First-principles data

Al4NAs3 (space group Pmm2, orthorhombic); DFT (PBEsol) (remark: without LO-TO splitting); highest optical phonon frequency at Γ: 618 1/cm
In3Al2N2P3 (space group R3m, rhombohedral), ε = +2.4% along [1-100], all other strain components zero; DFT (r2SCAN) (remark: without LO-TO splitting); highest optical phonon frequency at Γ: 697 1/cm
LiTiRhPb (space group F-43m); DFT (PBEsol) (remark: without LO-TO splitting); highest optical phonon frequency at Γ: 387 1/cm
GaB3As3Bi (space group P3m1, trigonal); hybrid DFT (HSE06) (remark: without LO-TO splitting); highest optical phonon frequency at Γ: 673 1/cm
YSbO2S (space group P3m1); MACE-MPA-0+D3(BJ) (machine-learned potential) (remark: without LO-TO splitting); highest optical phonon frequency at Γ: 459 1/cm
ordered AlP0.25As0.25Sb0.5 (space group P-4m2, tetragonal); PET-OMat-S (machine-learned potential) (remark: without LO-TO splitting); highest optical phonon frequency at Γ: 384 1/cm
HfHgCu4 (space group F-43m, cubic); DFT (r2SCAN) (remark: without LO-TO splitting); highest optical phonon frequency at Γ: 323 1/cm
Ca4ZnO5 (space group I4), +3.6% shear strain between [001] and [110]; HISS (remark: without LO-TO splitting); highest optical phonon frequency at Γ: 473 1/cm
ilmenite-type zinc metasilicate (space group R-3, rhombohedral), [1-100] axis strained uniaxially by -2.25%; rigid-ion Morse (force field) (remark: without LO-TO splitting); highest optical phonon frequency at Γ: 928 1/cm
K3Ta2NbO9 (space group P-3m1, trigonal); DFT (r2SCAN) (remark: without LO-TO splitting); highest optical phonon frequency at Γ: 903 1/cm
ordered Cs0.5K0.5HI2 (space group I422, tetragonal), at 2 GPa; DFT (PBEsol) (remark: without LO-TO splitting); highest optical phonon frequency at Γ: 984 1/cm
Sc2InN3 (space group I4/mmm, tetragonal), at 5 GPa; DFT (PBEsol) (remark: without LO-TO splitting); highest optical phonon frequency at Γ: 588 1/cm